{"formula": "amorphous InGaZnO4 with a low mass density of 5.53 g cm⁻³", "case": "Ga atom (bonded to 4 O; 2.84 Å from the defect) at an O vacancy (charge 0; the missing O was bonded to 1 In, 1 Ga and 1 Zn; nearest metals Ga at 1.5 Å, Zn at 1.7 Å, In at 2.1 Å, Ga at 2.8 Å and Ga at 3.3 Å)", "xc": "DFT-r2SCAN", "remark": "such values missed their lab check; a learned potential made the glass", "⁷¹Ga C_Q [MHz]": 15.2, "asymmetry parameter of the nuclear quadrupole interaction": 0.61}